Calculated properties

We ran PBEsol+D3(BJ) on zinc-blende GaP (F-43m) (-1% (001) biaxial strain) and found that its E<sub>strained</sub> − E<sub>unstrained</sub> is 1.858 meV/atom and its mean in-plane normal stress in the tension-positive convention is -1.446 GPa. When Ge<sub>3</sub>TiO<sub>8</sub> (C2/m) is calculated with MACE-MPA-0+D3(BJ) (machine-learned potential), the cell volume per atom is 9.8 Å³/atom. We ran PBE+D3(BJ) on ordered AlSe<sub>0.5</sub>S<sub>0.5</sub> (R3m) and found that its average electron effective mass is 0.46 m0. We ran PBE on a two-dimensional (2D) nanosheet of CdCl<sub>2</sub> (remark: without LO-TO splitting) and found that its top zone-centre optical mode is 230 cm-1. We ran PBEsol on TaSiC2 (P3m1) and found that its density of states within about 0.4 eV of the Fermi energy is 0.218 states/eV per atom. We ran PBE+D3(BJ) on ordered SnS<sub>0.5</sub>Se<sub>1.5</sub> (P-3m1) (-1% uniaxial strain parallel to [1-100]) and found that its cell volume per atom is 24.7 Å³/atom. We ran GFN1-xTB (tight binding) on TaWMo2Se8 (Cm) (+2.25% uniaxial strain along [001]) and found that its density of states within about 0.4 eV of the Fermi energy is 0.302 states/eV per atom, its E<sub>strained</sub> − E<sub>unstrained</sub> is 4.100 meV/atom and its uniaxial stress (+ tensile, − compressive) is 3.036 GPa. We ran LAK on RbNiF<sub>3</sub> (Pm-3m) and found that its ΔH<sub>f</sub> is -2.86 eV per atom.